Simulation summary

Au2Ca2AsP (P3m1) (+3.6% shear strain between [0001] and [11-20]) was studied in DFT-PBEsol, where its lowest optical phonon at the zone centre (negative if imaginary) equals 19.97 cm⁻¹.